HSE06 ΔSCF on r2SCAN geometries run on alpha-Al2O3, bismuth incorporated on the aluminum sublattice, charge -2, atom: Al with 6 O at 1.89 to 2.18 Å, 2.8 Å from the defect (remark: such values missed their lab check, which had only other elements; less sure, as charge may have moved towards the hole) finished: Al 2p core-level shift (CLS) referenced to the ideal bulk crystal = -0.95 eV
r2SCAN ΔSCF run on wurtzite AlN in P63mc, O on N's site, charge -1, atom: Al with 1 O at 1.74 Å and 3 N at 1.87 to 1.89 Å, 1.7 Å from the defect (remark: such values missed their lab check, which had only other elements) finished: Al 2p core-level shift (CLS) referenced to the ideal bulk crystal = -0.39 eV, initial-state component of the aluminum 2p XPS chemical shift, referenced to the defect-free host = -0.44 eV, final-state relaxation contribution to the Al 2p BE shift from the perfect-lattice value = 0.05 eV
r2SCAN ΔSCF on HSE06 geometries run on Al2O3-covered, cation-terminated In0.5Ga0.5As(001), Al atom (bonded to 5 O at 1.87 to 1.97 Å; 4.5 Å into the amorphous Al2O3 from the interface) in a stack (remark: atoms' shifts narrowly missed their lab check; one small model of the interface; the alloy is an ordered stand-in; the frozen core made Al's shifts 12% off in test molecules) finished: Al 2p chemical shift from the average binding energy in the bulk-like region of the amorphous Al2O3 = 0.28 eV
PBEsol ΔSCF on HSE06 geometries run on epitaxial AlAs on GaAs(001) with no misfit strain relaxation, Al atom (bonded to 4 As at 2.45 to 2.46 Å; 0.7 Å into the AlAs from the interface) in a stack (remark: atoms' shifts narrowly missed their lab check; one small model of the interface; the frozen core made Al's shifts 12% off in test molecules) finished: aluminum 2p binding energy minus its average over the interior of the AlAs = -0.09 eV, aluminum 2p binding energy shift excluding final-state effects, measured from the average line inside the AlAs = -0.06 eV, final-state contribution to the Al 2p core-level shift relative to the mean line inside the AlAs = -0.03 eV
PBEsol ΔSCF on HSE06 geometries run on amorphous Al2O3 on amorphous SiO2, Al atom (bonded to 4 O at 1.72 to 1.88 Å; 3.9 Å from the defect's centre; 4.7 Å into the amorphous Al2O3 from the interface) at interstitial H (charge +1; 5.1 Å into the amorphous Al2O3 from the interface) in a stack (remark: atoms' shifts narrowly missed their lab check; one small model of the interface; includes a wider rearrangement of the stack; the frozen core made Al's shifts 12% off in test molecules) finished: Al 2p core-level shift relative to the same atom in the defect-free structure = 0.32 eV, Al 2p ΔBE, initial-state part (with defect minus without, same atom) = 0.30 eV, final-state relaxation contribution to the Al 2p BE shift vs. the same atom with no defect = 0.02 eV
PBEsol ΔSCF on r2SCAN geometries run on InGaZnO4 in P2/m, Al on Ga's site next to Mg on Zn's site, Ga and Zn ordered in rows, charge 0, atom: Al with 5 O at 1.80 to 2.08 Å, part of the defect (remark: such values missed their lab check, which had only other elements) finished: Al 2p XPS chemical shift vs. Al on the Ga site (q = 0) = -0.01 eV
HSE06 ΔSCF on r2SCAN geometries run on rhombohedral AlLaO3, lanthanum-site vacancy (VLa), charge -3, atom: Al with 6 O at 1.86 to 1.94 Å, 3.2 Å from the defect (remark: such values missed their lab check, which had only other elements) finished: Al 2p core-level shift (CLS) referenced to the ideal bulk crystal = -0.32 eV
HSE06 ΔSCF on r2SCAN geometries run on rutile O2Sn in P4_2/mnm, tetragonal, vacancy–aluminum defect pair (VO–AlSn), charge +1, atom: Al with 5 O at 1.77 to 1.92 Å, part of the defect (remark: such values missed their lab check, which had only other elements) finished: Al 2p XPS chemical shift vs. Al on the Sn site (q = -1) = 0.63 eV
PBEsol ΔSCF on HSE06 geometries run on Al2O3/Al0.25Ga0.75N(0001), Al atom (bonded to 5 O at 1.81 to 1.97 Å; 2.1 Å from the defect's centre; 1.8 Å into the amorphous Al2O3 from the interface at the Ga face (0001) of Al0.25Ga0.75N) at an O vacancy (charge 0; 0.8 Å into the amorphous Al2O3 from the interface at the Ga face (0001) of Al0.25Ga0.75N) in a stack (remark: atoms' shifts narrowly missed their lab check; one small model of the interface; the glass has partly ordered; the frozen core made Al's shifts 12% off in test molecules; includes this model's interface dipole) finished: Al 2p XPS chemical shift relative to the average binding energy inside defect-free Al0.25Ga0.75N = 0.94 eV, Al 2p core-level shift in the initial-state approximation, relative to the average for atoms inside the Al0.25Ga0.75N in the absence of the defect = 0.59 eV, contribution of final-state effects to the aluminum 2p XPS peak shift from the mean position inside the Al0.25Ga0.75N without the defect = 0.35 eV
PBEsol ΔSCF on r2SCAN geometries run on monoclinic HfO2(001) slab confined between the (001) faces of two Ti3AlC electrodes, Al atom (bonded to 8 Ti at 2.79 to 3.01 Å and 1 Hf at 3.12 Å; in the electrode's outer plane) in a stack (remark: atoms' shifts narrowly missed their lab check; one small model of the interface; the stack's own moments are left out; the frozen core made Al's shifts 12% off in test molecules) finished: E_B(Al 2p) − mean E_B(Al 2p, electrode interior) = 0.02 eV, initial-state shift ΔE_B of the Al 2p level relative to its mean in the interior of the electrode = 0.11 eV, total minus initial-state Al 2p core-level shift, both referenced to the mean line inside the electrode = -0.09 eV
PBEsol ΔSCF on HSE06 geometries run on amorphous Al2O3 on amorphous InGaZnO4, Al atom (bonded to 5 O at 1.78 to 1.95 Å; 1.9 Å into the amorphous Al2O3 from the interface) in a stack (remark: atoms' shifts narrowly missed their lab check; one small model of the interface; the frozen core made Al's shifts 12% off in test molecules) finished: Al 2p chemical shift from the average binding energy in the bulk-like region of the amorphous Al2O3 = -0.29 eV, initial-state Al 2p core-level shift with respect to the average line position inside the a-Al2O3 = -0.25 eV, final-state screening component of the Al 2p XPS shift from the mean line in the bulk-like region of the amorphous Al2O3 = -0.04 eV
r2SCAN ΔSCF run on N2OSi2 in Cmc2_1, orthorhombic, hydrogen–aluminum defect pair (H_{i}–Al_{Si}), charge 0, atom: Al with 1 O at 1.70 Å and 3 N at 1.80 to 1.96 Å, part of the defect (remark: such values missed their lab check, which had only other elements) finished: Al 2p XPS chemical shift vs. Al on the Si site (q = -1) = 1.24 eV, Al 2p BE shift due to initial-state effects, relative to the Al-on-Si defect at q = -1 = 1.22 eV, final-state contribution to the Al 2p core-level shift relative to Al on the Si site in charge state -1 = 0.02 eV